Compound & Case & Method & Remark & Harmonic frequency [cm⁻¹] & Morse-estimated fundamental ν_01 [cm⁻¹] & Harmonic vibrational frequency upon H-to-D isotopic substitution [cm⁻¹] \\
\hline
TMS-functionalized SiO2(101) (α-cristobalite, 2.4 OTMS and 2.4 OH per nm²) & band of the symmetric C-H stretch of CH3 bonded to Si (the lower in wavenumber of 2 such; one mode per cell) at the reacting site after the step O-H* + HfCl4 → O-HfCl3* + HCl, 1.6 nm² cell & r2SCAN+rVV10 & such values missed their lab check in r2SCAN+rVV10; one of several forms of this termination; the product may have lower forms & 2964 & 2838 & 2135 \\